| Crystal | Symmetry | Case | Method | Remark | Result |
|---|---|---|---|---|---|
| α-cristobalite SiO2(101) with 4.9 NH2 per nm² | - | band of the antisymmetric Si-C stretch of CH3 bonded to Si (mixed with the rock of CH3 bonded to Si; symmetric Si-N stretch of NH bonded to two Si; the higher in wavenumber of 2 such; one mode per cell) at the reacting site after the step N-H* + SiMe3(NMe2) → N-SiMe3* + HNMe2, 1.6 nm² cell | DFT-PBEsol | one of several forms of this termination; the product may have lower forms | d_avg of the bonds involved in the stretching mode 1.875 Å |
| clean Ru(0001) | - | reaction [C2H5O]* + Ru(PhEt)(Et-chd) → [C2H5O]Ru(PhEt)* + Et-chd (Ru(PhEt)(Et-chd) = (1-ethyl-1,4-cyclohexadiene)(ethylbenzene)ruthenium) at a full inhibitor layer of ethanol (bound by EtOH → C2H5O* + ½ H2; 5.7 per nm²), slab cell with a surface area of 1.57 nm² | r2SCAN+rVV10 | not checked against measurements; from a constrained structure, not a true saddle; the products lie above the transition state | saddle-point energy relative to the isolated reactants 1.56 eV |
| InGaZnO₄ (IGZO) | #10 | silicon–vacancy defect pair (Si_Ga–V_In), Ga and Zn ordered in rows, charge -1, spin 1/2, on the In site with 6 O at a mean 2.19 Å, about C1 symmetry, nucleus: In with 6 O at 2.09 to 2.26 Å, 2.24 Å from the atom with the most spin | r2SCAN on HSE06 geometries | the isotropic part lacks core polarization | isotropic hyperfine coupling constant a_iso for ¹¹⁵In -78.8 MHz; b(¹¹⁵In) (A∥ = a + 2b) -2.44 MHz |
| otherwise Cl-covered Si(001)-2×1 | - | reaction SiH3Cl(g) → SiH2Cl* + H* (dissociative adsorption) at the two atoms of one dimer (bare Si and bare Si), 2.36 nm² cell | transition-state theory on HSE06-D3(BJ)//r2SCAN+rVV10 with a ωB97M-V cluster correction | r2SCAN+rVV10 missed its lab check on barriers | log10 k for the surface reaction of the adsorbed reactant (k in s⁻¹, 800 °C) 11.3; log10 k for the surface reaction of the adsorbed reactant (k in s⁻¹, 1000 °C) 11.5 |